DFT results

crystal	case	functional	remark	initial-state In 1s binding-energy shift (relative to its element's mean in the defect-free film) [eV]	initial-state In 1s binding-energy shift (relative to the same atom without the defect) [eV]
InGaZnO4 in a low-density amorphous state at 5.53 g/cm³	In atom (bonded to 5 O; 2.80 Å from the defect) at interstitial H (charge -1; as a hydroxyl; nearest metals In at 2.5 Å, Ga at 2.6 Å, In at 2.8 Å, In at 2.8 Å and Zn at 2.9 Å)	r2SCAN	not checked against measurements; a learned potential made the glass; it may ionize in a larger cell; metals trap two of the electrons, and in HSE06 such forms are almost never as stable as charge +1; without the cell's charged background, about 0.2 eV higher per unit of positive charge; with the core hole its sign may differ	0.03	-0.10